Compound, Space group, Case, Method, Remark, Result
Be3S2Te2Zn(11-20) surface, "R3m, rhombohedral", t_film = 7.7 Å, r2SCAN meta-GGA, -, surface energy 0.35 J/m^2
TiW2(0001) surface, "P-3m1, trigonal", t_film = 16.5 Å, GGA-PBEsol, -, DOS within ~0.2 eV of EF 1.006 states/eV per atom
AlGaN2, "Pmc21, orthorhombic", -, GGA-PBE, -, lattice constant a 3.175 Å; lattice constant b 5.490 Å; unit-cell edge length c 5.145 Å; volumetric mass density 4.619 g cm⁻³; average distance from each atom to its closest neighbor 1.919 Å; min. internuclear distance 1.902 Å
hafnium titanate(010) surface, "P21212, orthorhombic", t_film = 10.1 Å, rev-vdW-DF2, doubtful: it includes the strain energy of another functional's geometry, surface energy 1.44 J/m^2